[r²SCAN+rVV10] BaInGeH (#166): density = 5.33 g/cm³, energy above competing phases = 89 meV/atom, cohesive energy = 3.32 eV/atom, states at Fermi level = 0.05 per eV per atom
[r²SCAN] Ag2HfS3 (#64): density = 6.68 g/cm³, energy above competing phases = 7 meV/atom, cohesive energy = 4.45 eV/atom
[r²SCAN] Sr3Ca3IrPt2 (#156): density = 5.93 g/cm³, energy above competing phases = 67 meV/atom, cohesive energy = 3.91 eV/atom, states at Fermi level = 0.51 per eV per atom
[GGA-PBE] D0a NbNi3: density = 9.01 g/cm³, energy above competing phases = -117 meV/atom, cohesive energy = 5.63 eV/atom, states at Fermi level = 0.69 per eV per atom